Simulation summary

When lead tetroxide (Pb3O4) (space group Pbam, no. 55) is calculated with HSE06 hybrid DFT, the effective mass of electrons is 0.47 mₑ.

We ran DFT (PBEsol) on Al5InAs3Sb3 (space group P3m1, no. 156) and found that its effective mass of electrons is 0.07 mₑ.

We ran DFT-LDA on SnTiO3 (space group Amm2) (on the lattice of GeTiO3) and found that its effective mass of electrons is 0.96 mₑ.

When wurtzite gallium(III) arsenide (space group P6_3mc, no. 186) (+1.5% (11-20) biaxial strain) is calculated with r2SCAN meta-GGA, the effective mass of electrons is 0.04 mₑ. As measured, unstrained GaAs (zinc blende, F-43m) has an electron mass of 0.067 m_e (0 K).

We ran DFT-LDA on BiSc2SbS6 (space group Cm, no. 8) (lattice parameters set to Sc2BiSbSe6 values) and found that its effective mass of electrons is 0.52 mₑ.

When VPO5 (space group P42/mbc) (+2% uniaxial strain along [001]) is calculated with vdW-DF3-opt1, the effective mass of electrons is 2.92 mₑ.

When PbAg2GeO4 (space group I222) (at 12 GPa) is calculated with DFT (PBEsol), the effective mass of electrons is 0.72 mₑ.

When indium(II) sulfide (InS) (space group Pnnm, no. 58) is calculated with r2SCAN meta-GGA, the effective mass of electrons is 0.37 mₑ. When InS (Pnnm) is measured, the electron mass is 0.4 m_e (orthorhombic).

When SnAt2 (space group P6_3mc, no. 186) is calculated with rev-vdW-DF2, the effective mass of electrons is 0.18 mₑ.

We ran rVV10 on C26H12Se8 (space group P-1, no. 2) and found that its effective mass of electrons is 3.61 mₑ.

We ran DFT (PBEsol) on Pb2FeAsO6 (space group Fm-3m) (remark: not the ground state) and found that its effective mass of electrons is 0.58 mₑ.

When tetragonal lanthanum orthoniobate is calculated with DFT (PBEsol), the effective mass of electrons is 2.22 mₑ.